ZnMoN2 (space group P63mc), (11-20) surface, 5.8 Å film; PBEsol; WF: 3.9 eV
TiGa (space group I41/amd), (001) surface, 14.4 Å film; LDA; WF: 3.9 eV
MgWRh2 (space group P4/mmm), (110) surface, 10.1 Å film; LDA; WF: 4.7 eV
InCa$_2$ (space group Pnma, orthorhombic), (010) slab, film thickness 10.6 Å; r2SCAN; WF: 3.1 eV
Zn$_9$Sc$_2$Ca (space group C2/m, monoclinic), (100) slab, film thickness 4.3 Å; BLYP; WF: 2.8 eV
HfTi3C2As2 (space group P3m1), (11-20) surface, 8.0 Å film; r2SCAN+SOC; WF: 4.2 eV
Y3Fe4Ga4 (space group I-43m), (001) surface, 10.9 Å film; PBEsol (remark: doubtful); WF: 4.6 eV
In$_2$PdSc (space group Cmcm, orthorhombic), (001) slab, film thickness 10.9 Å; r2SCAN (remark: doubtful: the differences between the cells may be largely numerical noise or rounding); WF: 4.0 eV